## CrGeN2 [P63/mmc]
SCAN results
theoretical band-gap energy: 0.00 eV

## RhPt2 [Immm]
HSE results
theoretical band-gap energy: 0.00 eV

## Ti3TaAl2N2 [P3m1]
OFR2 results
heat of formation: -1.19 eV per atom

## 3R-tungsten(IV) sulfide [R3m], +3% (0001) biaxial strain
GFN1-xTB (tight binding) results
remark: doubtful: it relaxed to a cell whose proportions differ from the given one's by over 8%
elastic strain energy: 21.70 meV/atom
mean biaxial stress (tension positive): 6.527 GPa

## trigonal As1 Mg2 P1 Sr1 [P3m1]
HSE results
m$_{e}$*: 0.37 m_e

## monoclinic Hg1 Mg1 Mn2 Te4 [Pm]
r²SCAN results
remark: not the ground state
theoretical band-gap energy: 0.56 eV

## monoclinic Ag1 Cu2 Zn1 [Pm]
DFT-LDA results
remark: doubtful
mean Fermi velocity ⟨v$_{F}$⟩: 10.12 10⁵ m/s

## orthorhombic Cu2 Se3 Si1 [Imm2], under 2 GPa
r²SCAN results
theoretical band-gap energy: 0.00 eV